Computed values

| Crystal | Symmetry | Case | Functional | Remark | Result | expt. |
|---|---|---|---|---|---|---|
| CoCuGa6 intermetallic | P-6m2 | - | GGA-PBE | doubtful | electronic density of states near the Fermi level (within about 0.2 eV) 0.428 states/eV per atom | - |
| FePd6Au | P4/mmm | +1.5% biaxial strain in the (110) plane | GGA-PBEsol | - | electronic density of states near the Fermi level (within about 0.2 eV) 1.018 states/eV per atom; spin polarization near the Fermi level -27.58 %; maximum atom-resolved spin moment 3.373 μB | - |
| titanium mercury nitride (Ti2HgN2) | P4mm | - | r²SCAN | - | electronic density of states near the Fermi level (within about 0.2 eV) 0.461 states/eV per atom | - |
| tin titanium tantalum oxide (Sn2TiTaO6) | Pmm2 | +2% biaxial strain in the (001) plane | optB88-vdW | - | electronic density of states near the Fermi level (within about 0.2 eV) 0.389 states/eV per atom; strain-induced change in total energy 9.099 meV per atom; average in-plane normal stress (+ tensile, − compressive) 5.403 GPa | - |
| In2Sc4SbAs | P4/mmm | - | revPBE | - | electronic density of states near the Fermi level (within about 0.2 eV) 0.930 states/eV per atom | - |
| Pd3Sn intermetallic | Pmmn | on the lattice of Ag3Sn | GGA-PBEsol | - | electronic density of states near the Fermi level (within about 0.2 eV) 0.443 states/eV per atom | - |
| FeNi intermetallic | Pm-3m | - | GGA-PBEsol | - | electronic density of states near the Fermi level (within about 0.2 eV) 1.571 states/eV per atom; mean magnitude of the group velocity on the Fermi surface 2.416 10⁵ m/s; spin polarization near the Fermi level -81.54 %; maximum atom-resolved spin moment 2.691 μB | Fe0.5Ni0.5 (alloy, Fm-3m): ordered moment 2.54 μB (single crystal, for Fe, 300 K, disordered, neutron scattering) |
| VTiCN | P3m1 | - | LDA (VWN) | - | electronic density of states near the Fermi level (within about 0.2 eV) 0.960 states/eV per atom; mean magnitude of the group velocity on the Fermi surface 2.008 10⁵ m/s; maximum atom-resolved spin moment 0.000 μB | - |
| NiPd | P-3m1 | - | LDA | - | electronic density of states near the Fermi level (within about 0.2 eV) 2.007 states/eV per atom; mean magnitude of the group velocity on the Fermi surface 2.029 10⁵ m/s; spin polarization near the Fermi level -71.56 %; maximum atom-resolved spin moment 0.779 μB | - |
| TaZrC2 | P-6m2 | at 6 GPa | LAK | - | electronic density of states near the Fermi level (within about 0.2 eV) 0.268 states/eV per atom; mean magnitude of the group velocity on the Fermi surface 6.326 10⁵ m/s | - |
| copper zinc oxide (CuZnO2) | P3m1 | - | revPBE | - | electronic density of states near the Fermi level (within about 0.2 eV) 0.634 states/eV per atom; mean magnitude of the group velocity on the Fermi surface 2.255 10⁵ m/s | - |
| V6CuNi intermetallic | Pm-3 | - | GGA-PBE | - | electronic density of states near the Fermi level (within about 0.2 eV) 1.470 states/eV per atom; G_VRH 88.24 GPa; aggregate Young's modulus Y (VRH) 229.1 GPa; elastic stiffness coefficient c11 354.9 GPa; elastic stiffness coefficient c12 106.1 GPa; elastic stiffness coefficient c44 69.93 GPa | - |